DFT results

r2SCAN+rVV10//rev-vdW-DF2 gives the reaction BCl2* → BCl* + Cl* on Cu(111) (remark: not checked against measurements) a reaction energy (each species adsorbed separately) of -0.62 eV. rev-vdW-DF2//r2SCAN+rVV10 gives the reaction [C4H9N]H* + Hf(NMe2)4 → [C4H9N]Hf(NMe2)3* + HNMe2 (Hf(NMe2)4 = tetrakis(dimethylamido)hafnium) at a full inhibitor layer of butylamine (bound by BuNH2 → C4H10N* + ½ H2; 2.5 per nm²) on clean ruthenium (0001) surface (slab cell with a surface area of 1.57 nm²) (remark: not checked against measurements; the separated products may be too high) a reaction energy (from the separated reactants to the separated products) of 0.25 eV. rev-vdW-DF2//r2SCAN+rVV10 gives the reaction imidazole → C3H3N2* + H* (by C-H scission) on bare Mo(110) (1.12 nm² cell) (remark: not checked against measurements) a reaction energy (from the separated reactants to the adsorbed products, with the surface annealed) of -2.91 eV. optB88-vdW//r2SCAN+rVV10 gives the reaction Mo(NtBu)2(NMe2)2 → Mo(NtBu)2(NMe2)* + NMe2* (Mo(NtBu)2(NMe2)2 = bis(tert-butylimido)bis(dimethylamido)molybdenum) on amorphous WO3 with 4.1 OH per nm² (a model of tungsten's native oxide) (1.46 nm² cell) (remark: not checked against measurements; one patch of a glass that a learned potential made) a reaction energy (from the separated reactants to the adsorbed products) of -1.64 eV. RPBE//rev-vdW-DF2 predicts that the reaction Ti(N(CH3)2)2(NH2)* → Ti(HN(CH3)2)(N(CH3)2)(NH)* on N/Ti-terminated TiN(100) (remark: this method puts whole depositions too far uphill) has a reaction energy (each species adsorbed separately) of 0.50 eV. ωB97M-V//r2SCAN+rVV10 predicts that the reaction [C4H9S]* + HfCp(NMe2)3 → NMe2* + [C4H9S]Hf(C5H5)(NMe2)2 (HfCp(NMe2)3 = (cyclopentadienyl)tris(dimethylamido)hafnium) at a full inhibitor layer of butanethiol (bound by BuSH + OH* → C4H9S* + H2O; 3.3 per nm²), less one molecule per cell, on amorphous HfO<sub>2</sub> surface bearing 6.7 OH groups per nm² (slab cell with a surface area of 1.19 nm²) (remark: not checked against measurements; one patch of a glass that a learned potential made; the separated products may be too high) has a reaction energy (from the separated reactants to the separated products) of 1.49 eV. r2SCAN+rVV10//rev-vdW-DF2 predicts that the reaction CHCHCHCC* → C2H2* + CHCC* on Si-terminated NbSi2(10-12) (remark: not checked against measurements; the surface itself rearranges) has a reaction energy (each species adsorbed separately) of 0.25 eV. HSE06-D3(BJ)//r2SCAN+rVV10 gives the reaction C8H17S* + H* → OctSH at a full inhibitor layer of 1-octanethiol (bound by OctSH + OH* → C8H17S* + H2O; 4.5 per nm²) on amorphous Al2O3 with 7.2 OH per nm² (1.11 nm² cell) (remark: r2SCAN+rVV10 missed its lab check on layers' densities and losses; one patch of a glass that a learned potential made; the slab has a lower form) a reaction energy (to the adsorbed products) of 0.76 eV, a reaction energy (to the separated products) of 1.64 eV and a desorption energy of the gaseous product of 0.88 eV. rev-vdW-DF2//r2SCAN+rVV10 gives the reaction SiH3* + H* → SiH2* + H2(g) (elimination from an adsorbed fragment; the group's H leaves with the other site's H, and its Si atom bonds to that site) at an atom of a step's edge and the lower terrace's nearest (C-SiH3 and Si-H) on otherwise H-covered 4H-SiC(0001) with bilayer steps (2.62 nm² cell) (remark: not checked against measurements) a reaction energy (to the separated products) of 0.59 eV, a reaction energy (to the adsorbed products, before desorption) of 0.54 eV and a desorption energy of the gaseous product of 0.05 eV. r2SCAN+rVV10 predicts that the reaction O-H* + MoO2Cl2 → O-MoO2Cl* + HCl at a full inhibitor layer of butylphosphonic acid (bound by BuPO3H2 + OH* → PC4H10O3* + H2O; 3.4 per nm²), less one molecule per cell, on amorphous SiO<sub>2</sub> surface bearing 4.1 OH groups per nm² (slab cell with a surface area of 1.45 nm²) (remark: not checked against measurements; one patch of a glass that a learned potential made; the slab has a lower form) has a reaction energy (from the separated reactants to the adsorbed products) of -0.30 eV. rev-vdW-DF2//r2SCAN+rVV10 predicts that the reaction [C5H7O2]* + Mo(MeCp)(CO)2(NO) → [C5H7O2]Mo(MeCp)(CO)(NO)* + CO (Mo(MeCp)(CO)2(NO) = dicarbonyl(methylcyclopentadienyl)(nitrosyl)molybdenum) at a full inhibitor layer of acetylacetone (enol) (bound by Hacac → C5H7O2* + ½ H2; 2.7 per nm²) on clean tungsten (110) surface (slab cell with a surface area of 1.48 nm²) (remark: not checked against measurements) has a reaction energy (from the separated reactants to the adsorbed products) of 1.25 eV. RPBE//rev-vdW-DF2 predicts that Co(CO)<sub>3</sub>(NO)* → Co(CO)<sub>2</sub>(NO)* + CO* on Si-terminated CoSi<sub>2</sub>(111) with 16.1 preadsorbed Si atoms/nm² (lateral cell area: 1.12 nm²) (remark: this method puts whole depositions too far uphill) has a reaction energy (each species adsorbed separately) of 0.37 eV. RPBE//r2SCAN+rVV10 predicts that the etch step (*Si)2(*SiCl)SiCl + Br2(g) → (*Si)2SiBrCl + *SiBrCl (Br2 breaking the Si-Si dimer bond) on chlorine-passivated Si(100)-2×1 surface with one chlorine atom on each dimer atom (1.18 nm² slab model) (remark: not checked against measurements; a ligand bridges two atoms, which the equation doesn't show) has a reaction energy (from the separated reactants to the product) of 1.04 eV. RPBE//rev-vdW-DF2 gives the reaction Ta(Cp)* → Ta* + (Cp)* on Si-terminated TaSi2(10-12) (remark: this method puts whole depositions too far uphill) a reaction energy (each species adsorbed separately) of 2.67 eV. RPBE//rev-vdW-DF2 gives the elementary step CCHCHCHC* → CHCHCHC* + C* on the Ru/Si-terminated (110) surface of RuSi in the CsCl structure (remark: not checked against measurements) a reaction energy (each species adsorbed separately) of 1.10 eV. r2SCAN+rVV10//rev-vdW-DF2 predicts that the reaction Al(N(CH3)2)2(Cp)* → Al(N(CH3)2)2* + (Cp)* on Al-terminated Al3Ti(110) (remark: this method puts whole depositions too far uphill) has a reaction energy (each species adsorbed separately) of -0.18 eV. HSE06-D3(BJ)//r2SCAN+rVV10 predicts that the etch step *TiCl + HCl(g) → *TiCl-Cl + H (on 1 O) (HCl splitting its H-Cl bond) on rutile TiO<sub>2</sub>(110) slab chlorinated to 2.6 terminal Cl and 2.6 bridging Cl per square nanometer (A = 1.15 nm² per surface cell) (remark: not checked against measurements; includes the strain of a crowded layer; other bonds change too; sensitive to the slab's thickness; the product isn't quite the equation's) has a reaction energy (from the separated reactants to the product) of -1.08 eV. optB88-vdW//rev-vdW-DF2 gives the reaction CH<sub>3</sub>C(O)<sub>2</sub>CHC(CH<sub>3</sub>)O* + O* → CH<sub>3</sub>C(O)<sub>2</sub>CHC(CH<sub>2</sub>)O* + OH* on the Rh(211) surface (remark: not checked against measurements) a reaction energy (each species adsorbed separately) of -0.55 eV. rev-vdW-DF2//r2SCAN+rVV10 gives the reaction O-H* + PH2(tBu) → O-PH(tBu)* + H2 (PH2(tBu) = (tert-butyl)phosphine) on amorphous Si<sub>2</sub>N<sub>2</sub>O surface model with NH<sub>2</sub>, OH and NH groups at respective areal densities of 1.7, 3.4 and 3.4 nm⁻² (slab cell with a surface area of 1.18 nm²) (remark: not checked against measurements; its edge-sharing tetrahedra may be unusually reactive; one patch of a glass that a learned potential made; the gaseous product is hardly bound there; the slab has a lower form) a reaction energy (from the separated reactants to the adsorbed products) of -0.03 eV. optB88-vdW//rev-vdW-DF2 predicts that the reaction Mo((CH3)3CNH)N* + H* → MoN* + (CH3)3CNH2* on Mo/N-terminated β-Mo2N(001) (remark: this method puts whole depositions too far uphill) has a reaction energy (each species adsorbed separately) of 0.78 eV. optB88-vdW//rev-vdW-DF2 gives the formation of C* and N* from surface-bound CN on the (111) facet of Ir with preadsorbed C at an areal density of 3.9 nm⁻² (lateral cell area: 1.03 nm²) (remark: not checked against measurements; the search may have missed a lower arrangement of the layer) a reaction energy (each species adsorbed separately) of 0.68 eV. rev-vdW-DF2 gives the reaction Ti(CH3NCH2)(N(CH3)2)* → Ti(N(CH3)2)* + CH3NCH2* on Si/Ti-terminated C54-TiSi2(131) (axes a < b < c) (remark: this method puts whole depositions too far uphill) a reaction energy (each species adsorbed separately) of 0.89 eV. optB88-vdW//rev-vdW-DF2 gives the reaction SiHF(a) → SiF(a) + H(a) on RhSi(011) in the MnP structure with Si termination (axes b < a < c) (remark: not checked against measurements) a reaction energy (each species adsorbed separately) of 0.08 eV. rev-vdW-DF2 predicts that Ta(CH<sub>3</sub>)I<sub>4</sub>* → TaI<sub>4</sub>* + CH<sub>3</sub>* on Al-terminated Al<sub>3</sub>Ta(110) (remark: this method puts whole depositions too far uphill) has a reaction energy (each species adsorbed separately) of -1.02 eV. rev-vdW-DF2//r2SCAN+rVV10 predicts that the reaction [C2H3O2]* + HfCp(OMe)3 → OMe* + [C2H3O2]Hf(C5H5)(OMe)2 (HfCp(OMe)3 = (cyclopentadienyl)trimethoxohafnium) at a full inhibitor layer of acetic acid (bound by AcOH + NH2* → C2H3O2* + NH3; 4.3 per nm²) on amorphous Si3N4 with 4.3 NH2 and 4.3 NH per nm² (1.16 nm² cell) (remark: not checked against measurements; its edge-sharing tetrahedra may be unusually reactive; one patch of a glass that a learned potential made; the slab has a lower form) has a reaction energy (from the separated reactants to the separated products) of -0.33 eV. RPBE//r2SCAN+rVV10 gives the reaction SiH4(g) → SiH3* + H* (dissociative adsorption; SiH3 goes to the Ge atom and H to the Si atom) at neighbouring atoms of two dimers in one row (bare Si and bare Ge) on clean Si(001)-2×1 (2.36 nm² cell) (remark: not checked against measurements; a state with two lone dangling bonds may have a lower, spin-polarized form) a reaction energy (from the separated reactants to the product) of -1.00 eV. r2SCAN+rVV10//rev-vdW-DF2 predicts that *SiClCH2CHCH2 → *SiCH2CHCH2 + *Cl on the Ni/Si-terminated NiSi(111) facet (remark: not checked against measurements; the surface itself rearranges; a pose that displaces a surface atom is lower) has a reaction energy (each species adsorbed separately) of -0.40 eV. optB88-vdW//rev-vdW-DF2 gives CHNH_ads → CNH_ads + H_ads on silicon-terminated Mo<sub>3</sub>Si(110) (remark: not checked against measurements) a reaction energy (each species adsorbed separately) of 0.71 eV. rev-vdW-DF2//r2SCAN+rVV10 predicts that the reaction O-H* + MoO2Cl2 → O-MoO2Cl* + HCl at a full inhibitor layer of butylphosphonic acid (bound by BuPO3H2 + OH* → PC4H10O3* + H2O; 3.4 per nm²), less one molecule per cell, on amorphous MoO3 with 4.1 OH per nm² (a model of molybdenum's native oxide) (1.46 nm² cell) (remark: not checked against measurements; one patch of a glass that a learned potential made; the reference layer relaxed to a lower form) has a reaction energy (from the separated reactants to the separated products) of 0.23 eV. HSE06-D3(BJ)//r2SCAN+rVV10 gives the reaction HfCl4 → HfCl3* + Cl* at a full inhibitor layer of aniline (bound by aniline + OH* → C6H6N* + H2O; 4.3 per nm²) on amorphous InGaZnO<sub>4</sub> surface bearing 6.9 OH groups per nm² (slab cell with a surface area of 1.16 nm²) (remark: not checked against measurements; one patch of a glass that a learned potential made; the slab has a lower form) a reaction energy (from the separated reactants to the adsorbed products) of 0.17 eV. r2SCAN+rVV10//rev-vdW-DF2 gives the reaction SiHCl* → SiH* + Cl* on Ni(111) (remark: not checked against measurements) a reaction energy (each species adsorbed separately) of -0.62 eV. RPBE//rev-vdW-DF2 predicts that Rh(CH<sub>3</sub>C(O)CC(CH<sub>3</sub>)O)* → Rh* + CH<sub>3</sub>C(O)CC(CH<sub>3</sub>)O* on RhAl(110) (mixed Al/Rh termination) (remark: this method puts whole depositions too far uphill) has a reaction energy (each species adsorbed separately) of -0.11 eV.